We ran r2SCAN+rVV10 on AlCl3 adsorbed at the hydroxylated (111) facet of bixbyite-structured In2O3 bearing 3.4 bridging OH groups per nm² (coverage 0.56 per nm², intact) (remark: at best metastable, as a reacted form is lower in r2SCAN+rVV10) and found that its shortest bond from adsorbate Cl to surface In is 2.78 Å, its shortest bond from adsorbate Al to surface O is 1.76 Å, its shortest hydrogen bond (O-H···Cl, from the surface's H to the acceptor) is 2.24 Å and its largest change in Al-Cl bond length on adsorption is 0.146 Å.